atomic Cl on the Rh(111) surface (1.8 Cl atoms/nm², most stable site) was studied in rev-vdW-DF2, where its z(Cl) − z(top atoms of clean surface) equals 1.86 Å, its nearest Cl–Rh separation equals 2.43 Å and its atoms-in-molecules (AIM) charge of chlorine equals -0.36 e.